Simulation summary

Mn₂AlB (P6̄m2, #187)
functional: r²SCAN
density: 5.20 g/cm³
cohesive energy: 4.16 eV/atom
states at Fermi level: 0.232 per eV per atom

La₃Se₄ (I4̄3d, #220)
functional: r²SCAN
density: 6.45 g/cm³
energy above competing phases: 18 meV/atom
cohesive energy: 5.43 eV/atom
states at Fermi level: 0.97 per eV per atom

Tb6ScMg22 (R3m)
functional: r²SCAN
density: 3.51 g/cm³
energy above competing phases: 41 meV/atom
states at Fermi level: 0.69 per eV per atom

Ti₆O₇N₃ (Cm, #8)
functional: r²SCAN
density: 4.04 g/cm³
energy above competing phases: 14 meV/atom
cohesive energy: 6.69 eV/atom
states at Fermi level: 0.21 per eV per atom

CsCu₃Ge₄Si₃S₁₂ (P4̄3n, #218)
functional: r²SCAN+rVV10
density: 3.72 g/cm³
energy above competing phases: -21 meV/atom
cohesive energy: 4.16 eV/atom

Co₃ZnN (Pm3̄m, #221), spin-restricted
functional: r²SCAN
density: 8.53 g/cm³
cohesive energy: 4.02 eV/atom
states at Fermi level: 1.162 per eV per atom

LiGdCu₈Mg₂Si₄Te₄Se₁₂ (Pm, #6)
functional: r²SCAN
density: 5.12 g/cm³
energy above competing phases: 63 meV/atom
cohesive energy: 3.66 eV/atom

Ni7Ir2Al8Si2 (R-3m)
functional: r²SCAN
density: 7.48 g/cm³
energy above competing phases: 40 meV/atom
cohesive energy: 5.14 eV/atom
states at Fermi level: 0.32 per eV per atom

Ti₂₄Nb₂₅Ge₂₃ (Pm, #6)
functional: r²SCAN
density: 7.00 g/cm³
energy above competing phases: 71 meV/atom
cohesive energy: 5.56 eV/atom
states at Fermi level: 0.55 per eV per atom

Hf₃Rh₂Pb₂ (I4/mmm, #139)
functional: r²SCAN
density: 12.78 g/cm³
cohesive energy: 5.54 eV/atom
states at Fermi level: 0.855 per eV per atom

BaHfN2 (P4/nmm)
functional: r²SCAN
density: 7.96 g/cm³
energy above competing phases: -115 meV/atom
cohesive energy: 6.09 eV/atom

perovskite mercury titanate (R3̄c, #167)
functional: r²SCAN
density: 8.62 g/cm³
energy above competing phases: 73 meV/atom
cohesive energy: 4.82 eV/atom

Nb₂Sb₃S₄ (Pm, #6)
functional: r²SCAN+D4
density: 5.42 g/cm³
energy above competing phases: 25 meV/atom
states at Fermi level: 0.35 per eV per atom

AgZn2(AsO4)2 (P-1)
functional: r²SCAN
density: 5.22 g/cm³
energy above competing phases: -5 meV/atom
cohesive energy: 3.93 eV/atom

TbPt₃H (R3m, #160)
functional: r²SCAN
density: 16.94 g/cm³
energy above competing phases: 2 meV/atom
states at Fermi level: 0.03 per eV per atom

RbNa2Th6Mg8P8N6H (P3m1)
functional: r²SCAN+rVV10
density: 5.23 g/cm³
energy above competing phases: 8 meV/atom
cohesive energy: 4.88 eV/atom

Sc4ZrN4 (C2/m)
functional: r²SCAN
density: 4.67 g/cm³
energy above competing phases: 31 meV/atom
cohesive energy: 6.47 eV/atom
states at Fermi level: 0.26 per eV per atom

CaYGaGeTe₂ (R3̄m, #166)
functional: r²SCAN+rVV10
density: 5.14 g/cm³
energy above competing phases: 110 meV/atom
cohesive energy: 4.24 eV/atom
states at Fermi level: 0.14 per eV per atom

CsAlOTe (Cmcm, #63)
functional: r²SCAN+rVV10
density: 4.16 g/cm³
energy above competing phases: 218 meV/atom
cohesive energy: 4.34 eV/atom

ordered Na₀.₄Li₀.₆FeO₂ (R3̄m, #166)
functional: r²SCAN+U+rVV10
density: 4.36 g/cm³
energy above competing phases: 20 meV/atom

Ni₆IrAl₆Si₂ (R3̄m, #166)
functional: r²SCAN
density: 6.82 g/cm³
energy above competing phases: 40 meV/atom
cohesive energy: 5.03 eV/atom
states at Fermi level: 0.35 per eV per atom

HgCdBe₃Se₅ (C222₁, #20)
functional: r²SCAN+rVV10
density: 5.79 g/cm³
energy above competing phases: 48 meV/atom
cohesive energy: 3.43 eV/atom

Ta₇V₇MoPoO₄₀ (Cm, #8)
functional: r²SCANh
density: 4.67 g/cm³
energy above competing phases: 33 meV/atom

GaSb₅ (R3m, #160), spin-restricted
functional: r²SCAN+rVV10
density: 6.13 g/cm³
cohesive energy: 2.83 eV/atom
states at Fermi level: 0.31 per eV per atom